Computed values

[r²SCAN] hexagonal C6Li in #191, r2SCAN structure: ballistic conductance per unit area across the (0001) plane = 0.313 ×10¹⁵ S/m², ballistic conductance per unit area across the (10-10) plane = 0.712 ×10¹⁵ S/m², ballistic conductance per unit area across the (11-20) plane = 0.704 ×10¹⁵ S/m², ballistic conductance per unit area across the (10-11) plane = 0.542 ×10¹⁵ S/m²
[RPBE] bcc-W(110)/W5Si3/bcc-W(110) with a roughly 10 Å melt-quenched W5Si3 layer, the lowest in energy of 3 small samples, listed from the bottom up, close-packed rows parallel (remark: the same calculation in r2SCAN missed its lab check; a learned potential made the glass; the film has at least partly crystallized): minimum rigid work of separation over all cuts = 4.35 J/m^2, relaxed work of separation at the weakest unrelaxed cut = 3.35 J/m^2, W_sep (rigid), lower W to W5Si3 = 5.56 J/m^2, rigid work of separation between the W5Si3 and the upper W = 5.06 J/m^2
[rev-vdW-DF2] atomic Cl on the stepped Ir(211) surface, 1.4 Cl atoms/nm², most stable site (remark: this method missed its lab check on pure metals): adsorption energy (Cl taken from gaseous HCl minus ½ H2, negative if exothermic) = -1.70 eV
[ωB97X-D3(BJ)] encounter complex for gas-phase conversion of Ta(CH3)3Cl2 and BH3 into TaH(CH3)3Cl and BH2Cl by ligand exchange, singlet: Mayer bond order of the additional C–B bond between the two reactants = 0.99, total Hirshfeld charge of the reactant 1 fragment = 0.10 e
[ωB97M-V/SMD//B3LYP-D4 with no outer waters] reaction of [VOF(OH)(H2O)3]⁺ with HF in water to give [VOF2(H2O)3]⁺ and H2O (remark: not checked against measurements, and ωB97M-V/SMD's mean absolute error on binding constants is 8.1 log units): log K value for the reaction at 25 °C = 0.9, Δ_rG⦵(25 °C) = -5.4 kJ mol⁻¹
[ωB97M-V//ωB97X-D3(BJ)] gas-phase dissociation CoCp2⁻ → CoCp⁻ + Cp (remark: not checked against measurements; a structure keeps a stray imaginary mode): dissociation energy at 0 K = 3.70 eV
[PBEsol + Boltzmann transport] hexagonal close-packed Ru: electron mean free path λ along a at 295 K, from the ρλ product and the phonon-limited resistivity = 7.87 nm, electron mean free path λ along c at 295 K, from the ρλ product and the phonon-limited resistivity = 7.54 nm, current-weighted average electronic mean free path in the a direction at 295 K = 9.49 nm, current-weighted electron MFP along c at 295 K = 9.00 nm
[transition-state theory on HSE06-D3(BJ)//r2SCAN+rVV10] amorphous SiO2 with 4.1 OH per nm², reaction O-H* + SiCl4 → O-SiCl3* + HCl, 1.45 nm² cell, gas at 10 Pa (remark: r2SCAN+rVV10 missed its lab check on sticking probabilities; one patch of a glass that a learned potential made; the adsorbed and transition states count from slightly different forms of the surface; the slab has a lower form): Arrhenius activation energy referenced to the adsorbed state at 250 °C = 1.20 eV, log10 of the rate constant from the adsorbed state in s⁻¹ at 250 °C = -0.4